Simulation summary

| Compound | Case | Functional | Remark | Work function [eV] |
|---|---|---|---|---|
| HfTiSe4 | sheet | PW91 | doubtful | 5.4 |
| CrCoSeTe | sheet | revPBE | doubtful | 4.2 |
| Ga2Se2Te | sheet | RPBE | - | 5.1 |
| CoNiO4 | sheet, -2% uniaxial strain along a shortest lattice vector | DFT-PBE | - | 7.7 |
| TiVSe2Te2 | sheet, +1% biaxial strain in its plane | DFT-PBEsol | doubtful | 4.8 |
| HfTaSe4 | sheet | DFT-PBE | - | 4.9 |
| Mo3SnSe8 | sheet | DFT-r2SCAN | doubtful | 5.4 |
| VS2 (vanadium(IV) sulfide) | sheet | DFT (LDA) | - | 5.7 |